Simulation summary

crystal, space group, system, theory, remark, result, experiment
C40 TaSi₂(112̄0) slab, #181, film thickness 5.6 Å, DFT (r2SCAN), -, average nearest-neighbor distance 2.515 Å; distance between the top and bottom atomic planes of the slab 4.932 Å; minimum nearest-neighbour distance 2.496 Å, -
tetragonal Ca₂Mg₅Y(100) slab, #139, film thickness 8.0 Å, DFT-PBEsol, -, electron work function 3.42 eV, -
orthorhombic TlSn₂Br₅, #69, "In_Sn, 1/8 substitution", r2SCAN+rVV10, -, substitutional energy 0.46 eV, -
orthorhombic Co₅NiGa₆(010) slab, #65, film thickness 6.0 Å, DFT-PBEsol, -, density of states within about 0.2 eV of the Fermi energy 0.794 states/eV per atom; maximum atom-resolved spin moment 0.000 μB, -
rhombohedral YInSe₃, #160, "ultrathin sheet, 3-layer-thick film", PET-MAD-S 1.6+D3(BJ) (machine-learned potential), -, cleavage energy Ecl 0.50 J/m2, -
monoclinic SrCaAl₂O₅, #8, -, AM05, -, computed band gap 3.42 eV, -
tetragonal LaAgO(100) slab, #129, film thickness 6.0 Å, hybrid DFT (HSE06), -, computed band gap 0.27 eV, -
monoclinic V₂MoS₆, #12, -, rVV10, -, lowest zone-center optical phonon frequency (negative if imaginary) -68.87 1/cm, -
hexagonal Ba₂IrO₆, #186, "neutral V_Ba (site 1 of 2), 54-atom simulation cell, with respect to the elemental phases", DFT-PBEsol, -, formation energy 8.39 eV, -
Au2Cu13, P-1, "Pd substituting for Au, 1 in 4", hybrid DFT (HSE06), -, density of states within about 0.4 eV of the Fermi energy 0.234 states/eV per atom, -
SeO2, Pmc21, -, GW (G₀W₀@r2SCAN), -, computed maximum bandgap in the neighbourhood of the Fermi energy 5.781 eV; computed occupied-unoccupied gap 5.781 eV, -
corundum-type Ga₂O₃, -, "W_Ga, 1/16 substitution", DFT-PBEsol, -, substitutional energy 3.22 eV, -
trigonal Pd₂In₃, #164, "Nb_Pd, 16.7% Nb-doped", MN12-SX, -, density of states within about 0.4 eV of the Fermi energy 0.355 states/eV per atom, -
VW2, I4/mmm, "(001) surface, 13.9 Å film", DFT (r2SCAN), -, average nearest-neighbor distance 2.631 Å; distance between the top and bottom atomic planes of the slab 11.99 Å; minimum nearest-neighbour distance 2.567 Å, -
Ti₂GaN MAX phase, -, "Pb_Ti, 25% Pb-doped", OFR2, -, density of states within about 0.4 eV of the Fermi energy 0.470 states/eV per atom, -
orthorhombic Sn₂Pb₂GeSTe₄, #44, -, DFT (r2SCAN), -, V/N 31.7 Å³ per atom, -
cubic RuFeAl₂, #225, -, DFT-PBEsol, -, density of states within about 0.4 eV of the Fermi energy 1.001 states/eV per atom; spin polarisation of the electronic states near the Fermi level -60.79 %; maximum atom-resolved spin moment 1.122 μB, -
hexagonal Ba₅Ga₂Al₃Sn, #187, "neutral V_Sn, supercell size: 44 atoms", DFT-PBEsol, doubtful, density of states within about 0.4 eV of the Fermi energy 0.449 states/eV per atom, -
AsP3, Cm, -, HSEsol, -, computed maximum bandgap in the neighbourhood of the Fermi energy 0.356 eV; computed occupied-unoccupied gap 0.356 eV, -
hexagonal La₂O₃, -, "Cd_La, 1/18 substitution", hybrid DFT (HSE06), -, computed maximum bandgap in the neighbourhood of the Fermi energy 4.626 eV; computed occupied-unoccupied gap 0.000 eV; total spin moment ms of the cell 1 μB; maximum atom-resolved spin moment 0.227 μB, undoped La2O3 (P-3m1): band gap 6.0 eV
tetragonal Ta₄Mo₅, #139, "Zr_Ta, 1/12 substitution", DFT (r2SCAN), -, density of states within about 0.4 eV of the Fermi energy 0.679 states/eV per atom, -
HfZrTi3N5, I4mm, "neutral Ti-on-Hf antisite, 50-atom cell", HISS, -, density of states within about 0.4 eV of the Fermi energy 0.328 states/eV per atom, -
triclinic Gd₃CuO₆(110) slab, #2, film thickness 8.8 Å, HISS, -, maximum atom-resolved spin moment 6.916 μB, -
MgLi2SiSe4, I-42m, -, DFT-PBEsol, -, average high-frequency dielectric constant 5.092; mean long-wavelength refractive index 2.257; double refraction (ne − no) -0.018, -